Calculated properties

compound & space group & system & functional & remark & result \\
\hline
Ca3UO6 & R-3 & Cd substituting for Ca, 1 in 12 & HSE & - & theoretical widest gap in the density of states around E$_F$ 4.089 eV; theoretical highest occupied to lowest unoccupied eigenvalue gap 4.089 eV \\
Sr$_2$AgCu$_3$P$_4$ & C222 & Au dopant on a Cu site (5-fold site), sublattice concentration 1/9 & r²SCAN+rVV10 & - & average DOS within approximately ±0.4 eV of the Fermi level 0.328 states/eV per atom \\
Mn$_2$CoAl & P4mm & Ni dopant on a Co site, sublattice concentration 1/8 & PET-OMat-S (machine-learned potential) & - & substitution energy E$_{sub}$ -0.10 eV \\
ZrSbSe & Immm & - & r²SCAN & - & enthalpy of formation -1.08 eV per atom \\
Zr$_4$AlC$_2$Sb & P$\bar{6}$m2 & (11$\bar{2}$0)-oriented surface, d$_{slab}$ = 5.0 Å & r²SCAN & - & electron work function 3.67 eV \\
CsAgSnCl$_6$ & P312 & - & GGA-PBEsol & - & average volume per atom 33.4 A^3/atom \\
MnGaGe & I4/mmm & neutral Ge vacancy, simulation box of 30 atoms & PBEsol+DMFT & - & largest screened d-shell local moment in the paramagnetic phase 2.704 μB; largest instantaneous d-shell moment m$_{inst}$ 3.084 μB \\
KPbP & P6$_3$mc & - & HISS & - & theoretical smallest valence-to-conduction band gap at the same k-point 1.119 eV \\
MnSbS$_2$Cl & Pnma & (010)-oriented surface, d$_{slab}$ = 7.5 Å & sX-LDA & not the ground state & theoretical band gap 2.57 eV \\
Sc$_2$PdCu$_2$ & P4/mbm & - & r²SCAN+rVV10 & - & average DOS within approximately ±0.2 eV of the Fermi level 0.757 states/eV per atom \\
BaSrSn$_2$Zn$_2$Sb$_4$ & Cm & - & r²SCAN & - & average volume per atom 30.9 A^3/atom \\
NiTeO$_4$ & Imma & - & r²SCAN & not the ground state & theoretical widest gap in the density of states around E$_F$ 1.161 eV; theoretical highest occupied to lowest unoccupied eigenvalue gap 1.161 eV \\
HfTiN$_2$ & P6$_3$/mmc & (11$\bar{2}$0)-oriented surface, d$_{slab}$ = 6.1 Å & r²SCAN & - & electron work function 3.46 eV \\
Ag$_2$ZrCl$_6$ & R$\bar{3}$ & - & TASK & - & theoretical band gap 3.54 eV \\
CaH$_2$PbO$_2$Br$_2$ & Cm & (010)-oriented surface, d$_{slab}$ = 9.7 Å & HSEsol & - & valence band maximum below the vacuum level 6.38 eV \\
rhombohedral BaBiO3 & R-3 & (11-20) surface, 9.3 Å film & r²SCAN+rVV10 & - & γ$_{surf}$ 0.81 J/m² \\
Pd8SbP2 & C2/m & - & PET-OMAD-S (machine-learned potential) & without LO-TO splitting & maximum zone-center phonon frequency (no LO-TO splitting) 362 cm⁻¹ \\
Hf$_3$Zr$_3$Ti$_2$N$_8$ & Cm & - & HSE & - & average DOS within approximately ±0.4 eV of the Fermi level 0.301 states/eV per atom \\
IrGa2O6 & - & (010) film, about 10 Å thick (on the ordered crystal's own axes), with Se for the outermost O & LDA & - & electron work function 5.51 eV \\
Sc8RuCu2 & C2/m & (110) surface, 4.5 Å film & PET-OMAD-S (machine-learned potential) & - & γ$_{surf}$ 1.33 J/m² \\
LaCuCdAs$_2$ & P3m1 & neutral As vacancy (4-fold site), 45-atom cell, μ$_i$ = μ$_i$(pure element) & PET-OMat-S+D3(BJ) (machine-learned potential) & - & energy of formation 2.10 eV \\
USeO$_5$ & P2$_1$/m & - & HSE06+D3(BJ) & - & theoretical band gap 4.08 eV \\
TiCu$_6$GeSe$_8$ & I$\bar{4}$m2 & P dopant on a Se site (next to 3 Cu and 1 Ti), sublattice concentration 1/16 & HSE & - & average DOS within approximately ±0.4 eV of the Fermi level 0.457 states/eV per atom \\
TiCrC & R3m & (11$\bar{2}$0)-oriented surface, d$_{slab}$ = 10.3 Å & r²SCAN & - & γ$_{surf}$ 2.94 J/m² \\